4H-SiC, hydrogen interstitial complexed with a chlorine-for-carbon substitution, 4H polytype, charge -1, spin 1/2, on the hexagonal site of C, about C1 symmetry, nucleus: Si with 3 C at 1.83 to 1.84 Å, 1 Cl at 2.47 Å and 2 Si at 2.64 Å, with the most spin by hybrid DFT (HSE06) (remark: the isotropic part lacks core polarization) => ²⁹Si HFC A_xx (principal value of smallest magnitude) -59.2 MHz, ²⁹Si hyperfine parameter A_2 (principal values ordered by magnitude) -59.3 MHz, silicon-29 hyperfine interaction along the principal axis of strongest coupling -190 MHz
diamond cubic Si (space group No. 227), substitutional platinum atom complexed with a substitutional nitrogen atom, charge 0, spin 1/2, about C1 symmetry, nucleus: Si with 4 Si at 2.35 to 2.36 Å, 5.98 Å from the atom with the most spin by hybrid DFT (HSE06) (remark: this charge is never the stable one; the isotropic part lacks core polarization) => ²⁹Si HFC A_xx (principal value of smallest magnitude) -23.9 MHz, ²⁹Si hyperfine parameter A_2 (principal values ordered by magnitude) -24.5 MHz, silicon-29 hyperfine interaction along the principal axis of strongest coupling -36.0 MHz
β-Si3N4, tantalum interstitial, charge -2, spin 1/2, about C1 symmetry, nucleus: Si with 4 N at 1.71 to 1.75 Å, 3.46 Å from the atom with the most spin, mean of 2 alike by hybrid DFT (HSE06) (remark: a lower, rearranged state exists; the isotropic part lacks core polarization) => ²⁹Si HFC A_xx (principal value of smallest magnitude) -9.17 MHz, ²⁹Si hyperfine parameter A_2 (principal values ordered by magnitude) -9.56 MHz, silicon-29 hyperfine interaction along the principal axis of strongest coupling -10.7 MHz
low quartz (SiO2), hydrogen interstitial complexed with a boron-for-silicon substitution, charge +1, spin 1/2, about C1 symmetry, nucleus: Si with 4 O at 1.60 to 1.65 Å, 3.39 Å from the atom with the most spin by hybrid DFT (HSE06) (remark: HSE06, which gave the structure, may spread the hole too far; the isotropic part lacks core polarization) => ²⁹Si HFC A_xx (principal value of smallest magnitude) 9.56 MHz, ²⁹Si hyperfine parameter A_2 (principal values ordered by magnitude) 10.7 MHz, silicon-29 hyperfine interaction along the principal axis of strongest coupling 11.3 MHz
orthorhombic Si2N2O (space group No. 36), missing nitrogen atom complexed with a fluorine-for-oxygen substitution, charge -1, spin 1/2, about C1 symmetry, nucleus: Si with 1 O at 1.64 Å, 2 N at 1.74 to 1.76 Å and 1 Si at 2.52 Å, 3.6 Å from the atom with the most spin by hybrid DFT (HSE06) (remark: the isotropic part lacks core polarization) => ²⁹Si HFC A_xx (principal value of smallest magnitude) -242 MHz, ²⁹Si hyperfine parameter A_2 (principal values ordered by magnitude) -243 MHz, silicon-29 hyperfine interaction along the principal axis of strongest coupling -276 MHz
zinc-blende SiGe (space group F-43m), P on Ge's site next to a vacancy of Si, an ordered alloy, charge -1, spin 1, about C3v symmetry, nucleus: Si with 4 Ge at 2.40 to 2.41 Å, 6.23 Å from the atom with the most spin, mean of 6 alike by hybrid DFT (HSE06) (remark: the ground state is unsure; the isotropic part lacks core polarization) => ²⁹Si HFC A_xx (principal value of smallest magnitude) -3.98 MHz, ²⁹Si hyperfine parameter A_2 (principal values ordered by magnitude) -4.12 MHz, silicon-29 hyperfine interaction along the principal axis of strongest coupling -7.44 MHz